ordered PbS0.25Se0.5Te0.25 (I-42m, #121), on the lattice of Hg4SSe2Te by r2SCAN -> average nearest-neighbor distance 2.635 Å, mean Pb-site bond distance (CN = 4) 2.699 Å
Ni1 Rh2 Ru7 (P3m1, #156), -3% biaxial strain in the (0001) plane by r2SCAN -> volume per atom 12.7 Å^3/atom
PSF3 (Pmn21), at 4 GPa by HSE06+D3 -> cell parameter a 6.076 Å, b-axis lattice constant 5.612 Å, unit-cell parameter c 4.472 Å, density ρ 2.614 g/cm^3, average nearest-neighbor distance 1.596 Å, min. S–1NN distance 1.852 Å
cubic perovskite RbCdF3 by r2SCAN -> volume per atom 17.4 Å^3/atom
S5 Se1 Sn2 W1 (P3m1, #156) by HSE06 (remark: doubtful: it includes the strain energy of another functional's geometry) -> heat of formation -0.32 eV per atom
Co2 Ga3 Ti3 (P-62m, #189) by PET-OMat-S (machine-learned potential) -> B_0 130 GPa
B1 Eu1 Pd3 (Pm-3m, #221) by HSE06 -> theoretical bandgap energy 0.00 eV
CaFeIrGe2 (F222), F222 order by HSE06 (remark: doubtful: it includes the strain energy of another functional's geometry) -> heat of formation -0.51 eV per atom